DFT results

[r2SCAN+rVV10] Li2S(110) grown on perovskite CaSnO3(001): work of separation = 1.32 J/m², shortest distance across = 1.75 Å, interface dipole = -0.589 eV